{"formula": "Na2PoI6", "sg": "I4/m", "xc": "PBEsol", "remark": "without LO-TO splitting", "maximum zone-center phonon frequency (no LO-TO splitting) [1/cm]": 149}
{"formula": "AlZn2Au3", "sg": "Cmmm", "xc": "LDA", "calculated bandgap energy [eV]": 0.0}
{"formula": "Al2ZnSiN4", "sg": "Pm", "xc": "PBEsol", "formation enthalpy [eV/atom]": -1.1}
{"formula": "AlIn2PTe3", "sg": "Cm", "xc": "PET-OMat-S (machine-learned potential)", "elastic-constant Debye temperature T_D [K]": 191.6}